Simulation summary

Task: estimate the rev-vdW-DF2//r²SCAN+rVV10 result for the etch step (*O)2SiF2 + H(g) → (*O)SiHF2 + *O• (H• breaking the Si-O back bond, from the Si side; once the site has reacted with 1 HF) on α-cristobalite SiO2(101) with 4.9 single Si-OH groups per nm² (lateral cell area of 1.63 nm²) (remark: not checked against measurements).
Answer: adsorption energy before reaction (negative if bound) -0.07 eV and reaction energy (from the separated reactants to the product) 1.55 eV

Q: What does RPBE//r²SCAN+rVV10 give for the etch step (*Si)2(*SiH)SiH + Br2(g) → (*Si)2(*SiH)SiBr + HBr(g) (Br2 replacing H) on mono-H-terminated Si(100)-(2×1) (one H bonded to each dimer atom) (lateral cell area of 1.18 nm²) (remark: not checked against measurements)?
A: The adsorption energy before reaction (negative if bound) is 0.08 eV.